DFT (PBEsol) predicts that In3Ga3P4Sb2 [P3m1] (+3% shear strain between [11-20] and [1-100]) (remark: without LO-TO splitting) has a maximum zone-center phonon frequency (no LO-TO splitting) of 354 cm^-1.
DFT (r2SCAN) gives tetragonal CuSrGe2Si [I4mm] a ΔE_f of -0.3 eV per atom.